DFT results

formula, case, method, remark, In-C bond length (min) [Å], length of the longest indium–carbon bond [Å], length of the In-P bond to the substrate [Å], distance from In to the surface In atom it is bonded to [Å], z coordinate relative to the highest non-hydrogen atom of the slab without adsorbate [Å]
"bare, unpassivated (110) InP", "In atom (in C2H6In; bonded to 2 C, and to P and In of the surface) of reacted InMe3 (split into C2H6In (on In and P) and CH3 (on P)), surface concentration Γ = 0.68 nm⁻²", r2SCAN+rVV10, other products may be lower, 2.17, 2.23, 2.78, 2.87, 1.6